Computed values

* ScPd4InGa2 (space group No. 123): HSE06 bulk modulus B0 138 GPa
* In4GaAs5 (space group No. 82): PET-OMat-S (machine-learned potential) bulk modulus B0 50 GPa
* ScIr2NiB (space group No. 123): PBEsol bulk modulus B0 231 GPa
* CuPt-ordered Ga2AsSb (space group No. 160): PBEsol bulk modulus B0 58 GPa
* Hf8CN (space group Fm-3m): PBEsol bulk modulus B0 153 GPa
* Hf3NbRh2 (space group No. 123): PET-MAD-S 1.6 (machine-learned potential) bulk modulus B0 142 GPa
* InAl2NP2 (space group No. 44): PET-OMat-S (machine-learned potential) bulk modulus B0 91 GPa
* YPt2Al3 (space group No. 191): PET-OMAD-S (machine-learned potential) bulk modulus B0 127 GPa
* V3Mo (space group No. 225): PBEsol bulk modulus B0 217 GPa
* BaSr3Mg2As4 (space group Cm): PBEsol bulk modulus B0 41 GPa
* Ga2AlP2Sb (space group No. 8): PBEsol bulk modulus B0 72 GPa
* Zr2CSb (space group No. 194): PBEsol bulk modulus B0 144 GPa